HfTa2NbN4 (space group No. 156), (11-20) surface plane, 7.5 Å film by HSE06 → density of states within about 0.2 eV of the Fermi level 0.393 states/eV per atom